Calculated properties

Crystal & Space group & Case & Functional & Remark & Result & observed \\
\hline
CuPt & P4/mmm & (110) surface, 9.8 Å film & DFT (LDA) & - & workfunction 5.63 eV & - \\
(112̄0)-oriented δ1-molybdenum mononitride surface & - & 4.3 Å thick & DFT (LDA) & - & N(E) within ~0.2 eV of EF 0.781 states/eV per atom & - \\
PbGe & F4̄3m, No. 216 & - & vdW-DF-C09 & - & N(E) within ~0.4 eV of EF 0.172 states/eV per atom & - \\
Pb₂ZrTiO₆ (PZT 50/50) & P4mm, No. 99 & - & DFT-PBE & - & calculated widest DOS gap near the Fermi level EF 1.811 eV; calculated energy separation between the highest filled and lowest empty states 1.811 eV & - \\
beta-cristobalite SiO2 & I-42d & (110) surface, 7.1 Å film & DFT-PBE & - & ionization energy 8.12 eV & SiO2 (amorphous): ionisation energy = 9.4 eV \\
MgZn4O5 & Imm2 & - & DFT-PBEsol & doubtful & static relative permittivity 8.9 & - \\
WMoS2Te2 & P3m1 & Ta substituting for W, 1 in 4 & DFT-PBE & doubtful: it includes the strain energy of another functional's geometry & substitution energy -0.93 eV & - \\
Ga3AlP3As & R3m & - & DFT-PBEsol & - & lattice parameter along the a axis 3.888 Å; lattice parameter c 38.11 Å & - \\
Cd8TeSe7 & P3m1 & - & DFT-PBEsol & - & K0 51 GPa & - \\
(112̄0)-oriented ZrWC₂ surface & P6̄m2, No. 187 & 4.6 Å thick & DFT-PBEsol & - & mean NN distance 2.050 Å; vertical distance between the film's topmost and bottommost nuclei 3.179 Å; shortest interatomic distance d_min 1.978 Å & - \\
FeI2 & P-3m1 & neutral H interstitial, 27-atom cell, Fe-rich & SevenNet-l3i5 (machine-learned potential) & doubtful: it includes the strain energy of another functional's geometry & energy of formation 1.39 eV & - \\
In3AlN3Sb & Pmm2 & - & DFT-PBEsol & - & N(E) within ~0.4 eV of EF 0.148 states/eV per atom & - \\